Simulation summary

formula; symmetry; case; method; remark; E_surf [J/m²]
FrCrSe2; R-3m; (11-20) surface, 7.7 Å film; LAK; doubtful: it includes the strain energy of another functional's geometry; 0.30
tetragonal TaCoAl2 intermetallic; P4/mmm; (110) surface, 12.0 Å thick; r2SCAN; -; 2.15
monoclinic MoRuGe4 (molybdenum ruthenium germanide); P21/m; (010) surface, 3.5 Å thick; vdW-DF-C09; doubtful: it includes the strain energy of another functional's geometry; 1.67
L21 Co2GaMn(110); -; 8.0 Å thick; vdW-DF-cx; doubtful: it includes the strain energy of another functional's geometry; 2.74
monoclinic PtNi2 intermetallic; C2/m; (100) surface, 7.7 Å thick; HSE06; doubtful: it includes the strain energy of another functional's geometry; 1.57
orthorhombic CaYRhGa intermetallic; Amm2; (010) surface, 4.0 Å thick; PET-OMAD-S (machine-learned potential); -; 0.88
GaAlSb2; I-42d; (110) surface, 4.3 Å film; r2SCAN; -; 0.50
tetragonal Ti2IrGe2 (titanium iridium germanide); P4/mnc; (100) surface, 12.8 Å thick; r2SCAN+SOC; doubtful: it includes the strain energy of another functional's geometry; 1.55
orthorhombic Pb5S4Te(100); Immm; 8.5 Å thick; PBEsol; -; 0.34
tetragonal IrCoPtAl intermetallic; P4mm; (110) surface, 5.9 Å thick; SCAN+rVV10; doubtful: it includes the strain energy of another functional's geometry; 2.42
tetragonal TaCo4Al5 intermetallic; P4/mmm; (101) surface, 11.1 Å thick; MACE-MPA-0 (machine-learned potential); -; 2.59
tetragonal Ir2NiO6 (iridium nickel oxide); P42/mnm; (100) surface, 6.6 Å thick; r2SCAN; -; 1.92